rock-salt strontium sulphide (Fm3̄m) by GW (G0W0@LDA) -> calculated smallest direct gap 4.639 eV [measured: smallest direct gap = 4.83 eV (NaCl structure, 2 K, at X)]
GeSi₅N₈ (Pm), -2% biaxial strain in the (010) plane by HSE06+D3(BJ) -> calculated smallest direct gap 5.695 eV
W₃MoO₁₂ (Pmm2) by r²SCAN -> calculated smallest direct gap 0.452 eV
Hg₂Cd₂S₃Se (P3m1) by B3PW91 -> calculated smallest direct gap 0.856 eV
SiSbAsO7 (P63), +0.8% biaxial strain in the (11-20) plane by HSE06@PBE -> calculated smallest direct gap 3.788 eV
zinc-blende aluminium phosphide (F4̄3m), +1.6% biaxial strain in the (111) plane by WC -> calculated smallest direct gap 2.629 eV [measured: unstrained AlP (zincblende, F-43m): smallest direct gap = 3.62 eV (300 K, excitonic gap, photoluminescence)]
InAlAsSb (Pmm2), +2.4% biaxial strain in the (001) plane by GGA-PBE (remark: doubtful: the gap is so narrow that the bands may be crossed or inverted) -> calculated smallest direct gap 0.116 eV
ScAl2N3 (P63mc), +3.38% shear strain between [1-100] and [11-20] by GGA-PBE -> calculated smallest direct gap 3.254 eV
B₂TaNbO₈ (I4̄m2), +2% uniaxial strain along [110] by DFT-LDA -> calculated smallest direct gap 3.023 eV
MgSnO₂ (P4/nmm) by SCAN -> calculated smallest direct gap 2.025 eV
TlAlCl4 (I4/mcm) by HSE -> calculated smallest direct gap 4.801 eV
ScCu₂InO₄ (P2/m), -3% uniaxial strain along [100] by GGA-PBEsol -> calculated smallest direct gap 1.358 eV
lithium indium oxide (LiInO₂) (R3̄m), -0.75% uniaxial strain along [0001] by PBE+D3(BJ) -> calculated smallest direct gap 2.413 eV
BaMg₂Bi₂ (P3̄m1) by GGA-PBEsol -> calculated smallest direct gap 0.433 eV
akimotoite (magnesium metasilicate), +3% biaxial strain in the (0001) plane by HSE06@PBE -> calculated smallest direct gap 7.236 eV [measured: unstrained MgSiO3 (enstatite, Pbca): band gap = 8.8 eV (300 K, normal-incidence specular reflectance)]
NiAs-type barium monoxide, -1.6% uniaxial strain along [1-100] by vdW-DF -> calculated smallest direct gap 2.639 eV [measured: unstrained BaO (NaCl type, Fm-3m): smallest direct gap = 3.98 eV (single crystal, 2 K, direct gap at X point)]